| Formula | Symmetry | Theory | Spin moment of Zr [μB] | Spin moment of Co [μB] |
|---|---|---|---|---|
| C15 ZrCo2 | Fd-3m, cubic | revPBE | 0.19 | 0.72 |